{"formula": "metathesis reaction RuF5 + SiCl4 → RuClF4 + SiCl3F in the gas phase", "xc": "ωB97X-D3(BJ)", "length of the first reactant's ruthenium–fluorine bond undergoing reaction [Å]": 1.83, "Mayer's bond order for the reacting ruthenium-fluorine bond in the first-listed reactant": 0.89, "q(Ru) (Hirshfeld, reactant 1) [e]": 1.02, "R_Si–Cl (reacting bond in reactant 2) [Å]": 2.02, "second-reactant Mayer bond order for the Si–Cl bond that undergoes reaction": 1.25, "Hirshfeld charge of the silicon atom in the second reactant [e]": 0.34}
{"formula": "the product complex of the gas-phase ligand exchange RuF5 + TiCl4 → RuClF4 + TiCl3F", "case": "quartet", "xc": "ωB97X-D3(BJ)", "interatomic distance R(Ru-F) for the bond cleaved during the reaction [Å]": 4.38, "MBO of the Ru–F bond that breaks in the reaction": 0.00, "interatomic distance R(Ti-Cl) for the bond cleaved during the reaction [Å]": 4.95, "MBO of the Ti–Cl bond that breaks in the reaction": 0.00, "Ru-Cl bond distance (bond that forms during the reaction) [Å]": 2.18, "MBO of the Ru–Cl bond that forms in the reaction": 1.19}